First-principles data

[DFT-PBEsol] HfMn [Fd-3m]: density of states within about 0.4 eV of the Fermi level = 1.232 states/eV per atom
[DFT-r2SCAN] Mn₃Ir₅ [Cmmm]: density of states within about 0.4 eV of the Fermi level = 0.896 states/eV per atom, spin polarisation near the Fermi level = 45.82 %, largest spin moment on one atom = 3.651 μB
[DFT-HSE06] CaLaPd₅As₂ [P4/mmm], neutral As-on-Pd antisite (12-fold site), 36 atoms per supercell: density of states within about 0.4 eV of the Fermi level = 0.284 states/eV per atom
[rMS-RPBEl] Nb₈RuAl₃C₄ [Imm2], neutral Ru self-interstitial, 32 atoms per supercell: density of states within about 0.4 eV of the Fermi level = 0.459 states/eV per atom
[DFT-PBEsol] hexagonal Mn3Ge [P63/mmc], W substituting for Ge, 1 in 6 (remark: doubtful): density of states within about 0.4 eV of the Fermi level = 1.027 states/eV per atom, spin polarisation near the Fermi level = 0.45 %, net spin moment of the cell = 1.158 μB, largest spin moment on one atom = 1.694 μB
[TM] Hf3B2Bi [P63/mmc], neutral Bi vacancy, 36-atom cell: density of states within about 0.4 eV of the Fermi level = 0.404 states/eV per atom
[rMS-RPBEl] Ba₂CaYTe₄ [P2/m], neutral Te-site vacancy (next to 3 Ba, 2 Ca and 1 Y), 32 atoms per supercell: density of states within about 0.4 eV of the Fermi level = 0.365 states/eV per atom
[optB86b-vdW] RuIrO4 [Cmmm], neutral Ru-on-Ir antisite, 24-atom cell: density of states within about 0.4 eV of the Fermi level = 0.538 states/eV per atom
[r2SCAN+SOC] TaNb₂CN₂ [P3m1], neutral Nb-on-Ta antisite (site 2 of 2), 48 atoms per supercell: density of states within about 0.4 eV of the Fermi level = 0.302 states/eV per atom
[DFT-HSE06] TiNbGaC [P6₃mc], Al incorporated on the Ga sublattice, 25% Al doping: density of states within about 0.4 eV of the Fermi level = 0.248 states/eV per atom
[DFT-r2SCAN] Ti₄Ni₇Ge₆ [Im3̄m], Zn incorporated on the Ni sublattice (6-fold site), 1 in every 14 substituted: density of states within about 0.4 eV of the Fermi level = 0.842 states/eV per atom
[DFT-PBEsol] fcc Ir [Fm-3m], Ag substituting for Ir, 6.25% Ag: density of states within about 0.4 eV of the Fermi level = 0.945 states/eV per atom
[DFT (LDA)] CaLa₃Se₄ [Pm3̄m]: density of states within about 0.4 eV of the Fermi level = 0.445 states/eV per atom
[DFT-HSE06] Pt₂Ni₄Al₅Ga [I4mm], small pair separation: density of states within about 0.4 eV of the Fermi level = 0.301 states/eV per atom
[DFT-PBEsol] Ti₂Ge [P6̄2m]: density of states within about 0.4 eV of the Fermi level = 0.700 states/eV per atom
[DFT-PBEsol] Sc4SbS3 [P63/mmc], neutral Sb-on-Sc antisite (next to 3 S and 3 Sb), 48-atom cell: density of states within about 0.4 eV of the Fermi level = 0.469 states/eV per atom